formula, case, functional, remark, result
"aluminum and tungsten co-doped tetragonal-phase HfO₂ (P42/nmc), at 12.5% and 6.25% of cation sites, respectively", "relaxed lattice parameters and positions (zero stress), one Hf₂₆Al₄W₂O₆₄ SQS, no configurational averaging", r²SCAN+rVV10, "the tetragonal cell is distorted, and is tetragonal only on average", volumetric mass density 9.755 g/cm^3; ω_eff of the polar phonons 251 cm⁻¹
"amorphous mixed oxide of indium, gallium and zinc in the atomic proportions 1:2:1", "O atom (neighbours Zn at 1.99 Å (which has 4 O), Zn at 2.02 Å (5 O), In at 2.09 Å (5 O), In at 2.11 Å (6 O); 2.61 Å from the defect) at an O vacancy holding one H (charge +1; as H on metal; the missing O was bonded to 1 In and 2 Ga; nearest metals Ga at 1.6 Å, Ga at 2.8 Å, In at 2.8 Å, In at 2.9 Å and Zn at 3.2 Å)", r²SCAN ΔSCF, "not checked against measurements; a learned potential made the glass; without the cell's charged background, about 0.2 eV higher per unit of positive charge", O 1s core-level binding energy shift relative to the O average in the defect-free film -0.39 eV
surface reaction CH₂C(O)CHC(CH)O* + O* ⟶ CHC(O)CHC(CH)O* + OH* on the Ir(100) slab, -, rev-vdW-DF2, this method missed its lab check, activation energy relative to the separately adsorbed reactants 1.17 eV
adsorbate-free NiAl(110), "ordered monolayer of the sulfonic acid C8H18O3S (R-SO3H → RSO3* + ½ H2, R = octyl), Γ = 4.33 molecules nm⁻², 1/cell", rev-vdW-DF2, this kind of calculation missed its lab check; such changes were mostly too negative, change in work function after coating (Δφ) -1.43 eV
(101) surface of α-cristobalite SiO₂ with 4.9 Q³ silanols/nm², "band of the O-H stretch of hydrogen-bonded OH bonded to Si (one mode per cell) at the reacting site after the step O-SiMe3* + WF6 → O-WF5* + SiMe3F (earlier: SiMe3(NMe2) binds at O-H and loses NMe2 as HNMe2), cell area 1.6 nm²", DFT (PBEsol), "not checked against measurements; the product may have lower forms; rough, from few k-points", sum of the two in-plane components of the infrared intensity per cell 470 km/mol
distorted cubic TaN(100) without adsorbates, "surface Ta atom (bonded to 5 N, and to 2 C of the adsorbate; 0.1 Å below the adsorbate-free surface's top heavy atom; one of 2 alike) beside intact adsorbed dicobalt hexacarbonyl tert-butylacetylene, areal coverage of 0.65 per square nanometer", PBEsol ΔSCF on r²SCAN+rVV10 geometries, "its lab check passed, but had no case like this; the thin slab distorts; the surface is metastable, as it has a lower form; a lower magnetic state wasn't used; partly dissociated, with a bond stretched by over 18%; the slab is probably too thin, so it may be 0.4 eV off; its calibration, in a metal, may not carry over", BE(Ta 4f7/2) relative to the Fermi edge with single-line experimental calibration 23.74 eV
CH₃OH* → CH₃* + OH* on C₂H₅-precovered Ru(10-15) (5.9 C₂H₅/nm²), surface cell area 1.35 nm², harmonic transition-state theory on rev-vdW-DF2, this method missed its lab check on clean surfaces' barriers; the layer has a lower arrangement that the search missed; the search may have missed a lower arrangement of the layer, "log10 of the forward rate coefficient in s⁻¹ at 200 °C -2.7; log10 of the forward rate coefficient in s⁻¹ at 300 °C 0.0; log10 of the forward rate coefficient in s⁻¹ at 400 °C 2.0; log10(reaction probability per collision from the gas) at 300 °C, site blocking by the layer ignored -12.6"
gas-phase dissociation NbF5(NCMe)⁺ (rearranged) → NbF5⁺ + MeCN, NCMe: acetonitrile, ωB97M-V//ωB97X-D3(BJ), not checked against measurements, dissociation energy at 0 K 2.42 eV